Computed values

compound & symmetry & system & method & result \\
\hline
Sr2ScNbO6 & Fm-3m & - & GGA-PBEsol & softest optical mode frequency at q = 0 (negative if unstable) -158.7 cm-1; orientationally averaged electronic relative permittivity ε_r,∞ 4.973; n_∞ (orientational average) 2.230; birefringence (n_e − n_o) 0.000 \\
SrCaNI & R-3m & - & revTPSS & volume 24.9 Å^3/atom \\
Ba2SiGeO6 & P21 & - & MACE-MPA-0 (machine-learned potential) & Voigt–Reuss–Hill shear modulus 26.20 GPa; polycrystalline Young's modulus (Hill) 67.13 GPa; highest Gamma-point phonon wavenumber of the calculated cell 956.9 cm-1; energy relative to the composition-weighted average of BaSiO3 and BaGeO3 in their P212121 forms 2.488 meV per atom; Poisson's ratio (Voigt–Reuss–Hill average) 0.281; longitudinal sound velocity v_l (polycrystalline) 4.361 km/s \\
CsMgBi & No. 129 & - & DD-RSH-CAM & theoretical E_gap 1.16 eV \\
ordered W0.5Mo1.5Nb & No. 65 & - & GGA-PBEsol & bulk elastic modulus 252 GPa \\
MgY3O & Pm-3m & - & HSE06 hybrid DFT & Poisson's ratio (Voigt–Reuss–Hill average) 0.211; longitudinal sound velocity v_l (polycrystalline) 5.629 km/s; speed of sound (shear waves, polycrystal) 3.407 km/s; Debye temperature (elastic) 396.7 K \\
Y2SSe2 & No. 71 & -3% (100) biaxial strain & GGA-PBEsol & volume 25.5 Å^3/atom \\
WC-type ZrSe & - & - & SevenNet-0 (machine-learned potential) & volume 20.5 Å^3/atom \\
Al2BP3 & No. 119 & - & DFT-LDA & theoretical minimum direct energy gap 0.963 eV \\
Ga2Al2BAs5 & No. 160 & - & PET-OMat-S+D3(BJ) (machine-learned potential) & C44 37.79 GPa; Poisson's ratio (Voigt–Reuss–Hill average) 0.266; empirically predicted hardness H_V 6.527 GPa; longitudinal sound velocity v_l (polycrystalline) 5.439 km/s; speed of sound (shear waves, polycrystal) 3.073 km/s; Debye temperature (elastic) 368.8 K \\
K2ScBO4 & No. 82 & - & SevenNet-0 (machine-learned potential) & volume 14.4 Å^3/atom \\
CdGeIn4O8 & No. 160 & - & DFT-LDA & volume 13.6 Å^3/atom \\